DFT results

Calculations on Sc8PtAg2 (C2/m) with r2SCAN meta-GGA yield an elastic constant (C11) of 122 GPa, an elastic constant (C12) of 45.3 GPa, an elastic constant (C13) of 57.9 GPa, an elastic constant (C22) of 130 GPa, an elastic constant (C23) of 53.7 GPa and an elastic constant (C33) of 131 GPa.
With r2SCAN meta-GGA, we obtain for tetragonal HfAuGa2 (P4/mmm) an elastic constant (C11) of 187 GPa, an elastic constant (C12) of 125 GPa, an elastic constant (C13) of 92.7 GPa, an elastic constant (C33) of 195 GPa, an elastic constant (C44) of 58.4 GPa and an elastic constant (C66) of 66.2 GPa.
Calculations on triclinic C30H26Cu3N4O10 (P-1) with r2SCAN+rVV10 yield an elastic constant (C44) of 4.0 GPa, an elastic constant (C55) of 8.7 GPa, an elastic constant (C66) of 3.5 GPa, an elastic constant (C14) of -2.5 GPa, an elastic constant (C15) of 4.6 GPa and an elastic constant (C16) of -3.6 GPa.
With r2SCAN meta-GGA, we obtain for Ho2Pt (Pnma) an elastic constant (C44) of 27.3 GPa, an elastic constant (C55) of 15.3 GPa and an elastic constant (C66) of 34.1 GPa.